{"formula": "Cs3K", "sg": "P63/mmc", "case": "(20-21) surface", "xc": "r²SCAN+rVV10", "surface energy [J/m2]": 0.10}
{"formula": "ScSr₄Ba₁₁O₁₆", "sg": "I4/mmm", "case": "(103) face", "xc": "r2SCAN meta-GGA", "surface energy [J/m2]": 0.48}
{"formula": "Ru₂CeB₂", "sg": "Fddd", "case": "(111) face", "xc": "r2SCAN meta-GGA", "surface energy [J/m2]": 1.75}
{"formula": "CaB₁₂ (calcium dodecaboride)", "sg": "Fm-3m", "case": "(210) face", "xc": "r²SCAN+rVV10", "surface energy [J/m2]": 2.91}
{"formula": "Zn₂Mn₆CN", "sg": "P4/mmm", "case": "(201) face", "xc": "r2SCAN meta-GGA", "surface energy [J/m2]": 1.66}
{"formula": "GaAg₅", "sg": "P-62m", "case": "(10-10) face", "xc": "r²SCAN+rVV10", "surface energy [J/m2]": 1.25}
{"formula": "Sn₇Cu₅", "sg": "I4mm", "case": "(103) face", "xc": "r2SCAN meta-GGA", "surface energy [J/m2]": 0.44}
{"formula": "Ag₆Pd", "sg": "R-3m", "case": "(10-11) face", "xc": "r2SCAN meta-GGA", "surface energy [J/m2]": 1.12}
{"formula": "ZnPt₇Sr₂P₃", "sg": "I-4m2", "case": "(001) face", "xc": "r2SCAN meta-GGA", "surface energy [J/m2]": 1.05}
{"formula": "ordered Cd₀.₁₂₅Zn₀.₈₇₅InPS", "sg": "P1", "case": "(-135) face", "xc": "r2SCAN meta-GGA", "surface energy [J/m2]": 0.58}
{"formula": "Ca35ZrN12Te18", "sg": "P1", "case": "(101) surface", "xc": "r²SCAN+rVV10", "surface energy [J/m2]": 0.83}
{"formula": "ordered ZnTe₀.₂₅Se₀.₇₅", "sg": "I-42m", "case": "(001) face", "xc": "r²SCAN+rVV10", "surface energy [J/m2]": 0.67}